Simulation summary

When interstitial phosphorus in GeAsSe (Pnna) is calculated with HSE (remark: a lower state may be missing; this method missed its lab check), the (0/+1) level relative to the valence band maximum is 0.84 eV, the (0/+1) level's depth below the conduction band minimum is 1.47 eV, the (−1/0) level relative to the valence band maximum is 1.08 eV and the (−1/0) level's depth below the conduction band minimum is 1.23 eV.

When the third saddle point on the path by which the NH2O⁻ anion cleaves the Si–N bond of the silicon nitride model compound Si(OH)3-NHSiH3 in water (3 further explicit waters, etchant at 1 mol/L, associative path; at this point: Si-N breaks and H transfer) is calculated with ωB97M-V/SMD//B3LYP-D4, the WBI(Si–N_leaving) is 0.31, the IAO charge on the central Si atom is 1.83 e and the charge of the departing N atom in the intrinsic atomic orbital basis is -0.95 e.

We ran HSE06 + Boltzmann transport with a constant mean free path on LuNi2B2C (I4/mmm) (r2SCAN structure) (remark: not checked against measurements) and found that its Δρ⊥/ρ0 (orbital, averaged over three axes, Bλ = 100 T·nm) is 1.2 %, its Δρ⊥/ρ0 (orbital, averaged over three axes, Bλ = 1000 T·nm) is 28 %, its three-axis-averaged longitudinal orbital magnetoresistance at Bλ = 100 T·nm is 0.56 % and its three-axis-averaged longitudinal orbital magnetoresistance at Bλ = 1000 T·nm is 15 %.

We ran optB88-vdW//rev-vdW-DF2 on the reaction Ti(NH)F3* → Ti(HF)NF2* on N/Ti-terminated TiN(100) (remark: this method puts whole depositions too far uphill; a bond is so stretched that an adsorbate may be little more than its pieces) and found that its reaction energy with each species adsorbed separately is 2.32 eV.

We ran GGA-PBEsol on the fcc Al(111)/TiN(111)/fcc Al(111) junction with 7 atomic layers of N-terminated rock-salt TiN (layer sequence from the bottom, maximum strain of 3.7%, close-packed rows unrotated, leads aligned with each other) (remark: the same calculation in r2SCAN missed its lab check; an idealized interface) and found that its work of adhesion between the TiN and the upper Al is 5.14 J m⁻².

We ran r2SCAN with half a core hole on an O atom (of a hydroxyl; neighbours Ga at 1.92 Å (which has 5 O), In at 2.14 Å (6 O), In at 2.25 Å (6 O); H at 1.021 Å; 1.02 Å from the defect) at interstitial H (charge +1; as a hydroxyl; nearest metals Ga at 2.4 Å, In at 2.5 Å, Ga at 2.5 Å, In at 2.5 Å and In at 2.6 Å) in amorphous indium gallium oxide with an atomic In:Ga ratio of 3:1 (spectrum broadened by 1 eV, photon energies calibrated using the experimental ZnO peak) (remark: not checked against measurements; a learned potential made the glass; the structure isn't a minimum in HSE06) and found that its σ_peak (O K-edge absorption, 1st of 2 peaks) is 0.66 Mb and its maximum cross-section σ_max of O K-edge absorption peak 2 of 2 is 1.52 Mb.

When a Si atom (bonded to 2 H and I, and to Si of the surface) of intact adsorbed SiH2I2 on clean NiSi(010) (Pnma setting, b the shortest axis) (adsorption density 0.89 nm⁻²) is calculated with PBEsol ΔSCF on r2SCAN+rVV10 geometries (remark: not checked against measurements; the thin slab distorts; the surface is metastable, as it has a lower form; partly dissociated, with a bond stretched by over 18%; at best metastable, as a reacted form is lower), the work-function-corrected Si 2p3/2 BE shift (adsorbate-free surface Φ added) relative to Si coordinated by 2 H and 2 I in gas-phase SiH2I2 is -2.81 eV.

We ran r²SCAN on Si3Ge (P-4m2) with Al on 1.56% of the Ge sites (1.9×10²⁰ cm⁻³) (ordered alloy, periodic array of neutral dopants, at the undoped r2SCAN lattice, no spin-orbit coupling) (remark: the same calculation in HSE06 missed its lab check) and found that its optical mass m_opt of the pristine host in the rigid-band approximation (RBA) at equivalent hole doping is 0.315 m_0 and its unscreened ħω_p (undoped host, rigid bands, same hole concentration) is 0.908 eV.

When Sr on the Hf sublattice at the 180° domain boundary on (010) in polar orthorhombic Hf0.5Zr0.5O2 (Pca2_1, No. 29) (tetragonal distortion pattern retained, polar layers in registry, cations ordered in alternating (001) planes, q = -2, defect at fractional coordinates (0, 0, 0) of the nonpolar parent, 53 Å² of wall per defect, wall migration without O atoms leaving their cation tetrahedra) is calculated with PBEsol on r2SCAN+rVV10 geometries (remark: not checked against measurements; the wall slides freely from some places; uncorrected for its images' field, which can attract the wall), the largest overall uphill energy for the domain wall to get past the defect, easier of the two directions is 0.359 eV and the overall energy barrier for the domain wall to pass the defect, harder direction is 0.398 eV.

When a vacant N site at the (10-10)-oriented 180° domain wall in w-AlN (inversion domain boundary of zigzag IDB* type, charge state +1, wall area per defect 185 Å², wall advancing as a flat plane) is calculated with PBEsol on r2SCAN+rVV10 geometries (remark: not checked against measurements), the pristine-wall migration barrier for the same area of wall is 5.594 eV.

We ran PBE0-D3(BJ)/SMD//B3LYP-D4 on the Si–N bond-breaking reaction between HF and Si(OH)2F-NHSiH3 (silicon nitride in the cluster approximation) under aqueous conditions (plus 3 explicit H2O, etchant conc. 1 M, proceeding associatively) (remark: this method missed its lab check) and found that its free energy of the product complex with respect to the isolated reactants at 25 °C is -32.9 kJ mol⁻¹.

When the H-transfer step from adsorbed CH3CH2I to the Ru(0001) surface, CH3CH2I* → CH3CHI* + H* is calculated with rev-vdW-DF2 (remark: not checked against measurements), the reaction energy with each species adsorbed separately is 1.46 eV.

We ran r2SCAN+rVV10 on the band of the antisymmetric Ge-H stretch of GeH3 bonded to Ge (2 modes per cell) at the reacting site after the step GeH4(g) → GeH3* + H* (at the two atoms of one dimer (bare Si and bare Ge)) on Si(001)-2×1 with all other surface sites capped by H (2.4 nm² supercell) (remark: the product may have lower forms) and found that its harmonic vibrational frequency (intensity-weighted average) is 2141 cm^-1, its Morse-corrected vibrational frequency is 2063 cm^-1 and its harmonic frequency of the deuterated isotopologue (D replacing H) is 1527 cm^-1.

We ran TASK on interstitial H in the GeO2/Ge(001) interface region (Δz = 6.3 Å into Ge from interface 1, 2 Ge bonded in the +1 state, 1 Ge in the -1 state) (remark: one site in one model; its depth differs with its charge; the same calculation in HSE06 missed its lab check) and found that its defect level (+1/-1) above EV of germanium is 0.28 eV.

When interstitial hydrogen paired with a substitutional magnesium impurity at the aluminum site in α-Al2O3 (R-3c) (charge +2, C1 symmetry, local vibrational mode: the 3rd highest of 3, a bend or wag of H across its bond to O) is calculated with RPBE at r2SCAN's lattice, the harm. freq. is 1042 cm^-1.

When a 3-layer stack of H-MoTe2 in AbA BcB CbC stacking (bottom-up stacking notation, uppercase anions) is calculated with r2SCAN+rVV10 (remark: not checked against measurements), the layer 2 character of the conduction-band minimum (bottom layer = 1) is 45 % and the layer 3 character of the conduction-band minimum (bottom layer = 1) is 26 %.

When an O atom (bonded to 2 Ga and 1 Zn at 1.82 to 2.08 Å) in amorphous In-Ga-Zn-O (In:Ga:Zn = 1:3:2) (defect-free, melt-quenched sample 1) is calculated with r²SCAN (remark: such values missed their lab check; a learned potential made the glass), the ¹⁷O NMR quadrupolar coupling parameter C_Q is 4.62 MHz and the EFG asymmetry parameter η is 0.30.

When gaseous Zr(NMe2)(OH) (name: (dimethylamido)(hydroxo)zirconium) is calculated with binary-encounter-Bethe (BEB) theory on Hartree-Fock orbitals with an ωB97M-V threshold (remark: not checked against measurements; Hartree-Fock's electronic state may differ from DFT's; a ground state's spin is unsure; spin-contaminated), the Maxwell-averaged electron ionisation rate coefficient ⟨σv⟩ at Te = 2 eV is 2.1e-15 m³/s, the Maxwell-averaged electron ionisation rate coefficient ⟨σv⟩ at Te = 3 eV is 8.6e-15 m³/s, the Maxwell-averaged electron ionisation rate coefficient ⟨σv⟩ at Te = 5 eV is 3.4e-14 m³/s and the Maxwell-averaged electron ionisation rate coefficient ⟨σv⟩ at Te = 10 eV is 1.3e-13 m³/s.

When an O atom (bonded to 4 Zn; 3.77 Å from the defect) at an O vacancy (charge +2; the missing O was bonded to 1 In and 3 Zn; nearest metals Zn at 2.0 Å, Zn at 2.2 Å, In at 2.4 Å, Zn at 2.7 Å and Zn at 3.3 Å) in amorphous indium zinc oxide with an atomic In:Zn ratio of 1:2 is calculated with r²SCAN (remark: such values missed their lab check; a learned potential made the glass; includes a lasting rearrangement of the glass), the ¹⁷O NMR quadrupolar coupling parameter C_Q is 2.52 MHz and the EFG asymmetry parameter η is 0.52.

When CH2C(CH)N* → CHC(CH)N* + H* on the Si-terminated CoSi2(111) surface is calculated with harmonic transition-state theory on rev-vdW-DF2 (remark: this method missed its lab check on barriers), the 200 °C forward rate constant, log10(k/s⁻¹) is 3.7, the 300 °C forward rate constant, log10(k/s⁻¹) is 5.4, the 400 °C forward rate constant, log10(k/s⁻¹) is 6.6 and the log10 of the backward rate constant in site⁻¹ s⁻¹ at 300 °C and unit coverages is 9.0.

We ran r2SCAN+rVV10 on the reaction Ga-O + H2O → Ga-OH + H-O of one molecule with one Ga-O bond in Ga2O3 with an amorphous structure (for one representative 1.84 Å Ga–O bond, attacked Ga coordinated by 5 O, leaving O by 3 Ga, at 99° and 129° to the breaking bond) (remark: barely checked against measurements; a learned potential made the glass; other bonds change too; probably about 0.2 eV too low, to judge by coupled cluster on molecules; the search is unsure in glasses with a metal; the attacked bond doesn't fully break) and found that its E(TS) − E(free molecule) − E(empty glass) is 0.99 eV.

We ran LAK on r2SCAN geometries on an O atom (bonded to 2 In, 1 Ga and 1 Zn; 2.68 Å from the defect) at an O vacancy holding one H (charge -1; as H on metal; the missing O was bonded to 4 In; nearest metals In at 1.7 Å, In at 2.2 Å, In at 2.3 Å, In at 2.6 Å and In at 3.7 Å) in amorphous In-Ga-Zn-O (In:Ga:Zn = 5:1:6) (remark: such values missed their lab check; a learned potential made the glass; it may ionize in a larger cell; metals trap two of the electrons, and in HSE06 such forms are almost never as stable as charge +1) and found that its ¹⁷O NMR quadrupolar coupling parameter C_Q is 2.22 MHz.

We ran PBE0-D3(BJ)//ωB97X-D3(BJ) on the electron-impact cleavage of gaseous [AlI3]2 into the monomer cation AlI3⁺, a neutral AlI3 monomer and 2 outgoing electrons (remark: not checked against measurements) and found that its minimum energy thermochemically required for the reaction at 0 K is 10.45 eV.

When the reaction Rh(cod)(Cp)* → Rh(cod)* + (Cp)* on Rh(111) precovered with 5.1 O per nm² (1.57 nm² cell, cod: 1,5-cyclooctadiene) is calculated with harmonic transition-state theory on r2SCAN+rVV10//rev-vdW-DF2 (remark: the same calculation in rev-vdW-DF2 missed its lab check on clean surfaces' barriers; the saddle is mainly another motion than the bond's breaking; the slab's lower magnetic state isn't used; may be too fast, as any rise to the separated fragments isn't counted), the 200 °C forward rate constant, log10(k/s⁻¹) is 6.8, the 300 °C forward rate constant, log10(k/s⁻¹) is 7.8 and the 400 °C forward rate constant, log10(k/s⁻¹) is 8.4.

When the gas-phase dissociation SiMeF3 → SiMeF2 + F is calculated with PBE0-D3(BJ)//ωB97X-D3(BJ) (remark: not checked against measurements), the BDE at 0 K is 6.78 eV.

When the insertion SiH2I2(g) + SiCl2(g) → SiHCl2SiHI2(g) is calculated with ωB97M-V//ωB97X-D3(BJ) (remark: this method missed its lab check on activation energies), the enthalpy barrier at 298 K with respect to the free reactants on the singlet potential energy surface is 72.9 kJ mol⁻¹.

We ran PBE0-D3(BJ)//ωB97X-D3(BJ) on the product complex of the gas-phase ligand exchange Cu(Me-amd) + SiH2Cl2 → CuCl + SiH2ClN(C(CH3)(NCH3))(CH3) (singlet; Me-amd: N,N'-dimethylacetamidinate) (remark: not checked against measurements) and found that its enthalpy at 298 K with respect to the infinitely separated reactants is -222.1 kJ mol⁻¹.

When the reaction Ru(tmm)* → Ru* + tmm* on Ru/Si-terminated CsCl-type RuSi(110) (tmm: trimethylenemethane) is calculated with r2SCAN+rVV10//rev-vdW-DF2 (remark: the same calculation in rev-vdW-DF2 missed its lab check), the transition-state energy relative to the adsorbed reactant is 1.97 eV.

When zincblende AlN with 16.7% Gd cation substitution (fully relaxed, single Al40Gd8N48 SQS) is calculated with r2SCAN+rVV10, the cell volume per cation is 23.07 Å³.

We ran r2SCAN+rVV10 on the band of the scissor of SiH2 bonded to Ge and Si (mixed with the antisymmetric deformation of SiH3 bonded to Si; one mode per cell) at the reacting site after the step Si2H6(g) → Si2H5* + H* (at neighbouring atoms of two dimers in one row (bare Ge and bare Ge)) on bare Ge(001)-2×1 (2.6 nm² supercell) (remark: the product may have lower forms) and found that its harm. freq. is 910 cm^-1 and its harmonic frequency of the deuterated isotopologue (D replacing H) is 656 cm^-1.

When an O atom (neighbours Ga at 1.84 Å (which has 4 O), Ga at 1.92 Å (4 O), Zn at 1.97 Å (4 O), Zn at 2.42 Å (5 O)) in amorphous gallium zinc oxide with an atomic Ga:Zn ratio of 1:2 (defect-free, melt-quenched sample 1) is calculated with HSE06 ΔSCF on r2SCAN geometries (remark: not checked against measurements; a learned potential made the glass), the O 1s chemical shift in binding energy, referenced to the average of all O sites in the defect-free film is 0.34 eV.

When a near-interface Si dangling bond with three O neighbours in SiO2/Si(001) (model 4) (3.3 Å into the amorphous SiO2 from interface 1, total charge 0, reaction: Si• + H2 → Si-H + H) is calculated with HSE06 + transition-state theory with a kT/h prefactor (remark: one path at one site in one model; this method missed its lab check), the log10 of the ZPE-corrected forward rate constant in s⁻¹ at 125 °C is 7.8 and the log10 of the ZPE-corrected forward rate constant in s⁻¹ at 400 °C is 10.1.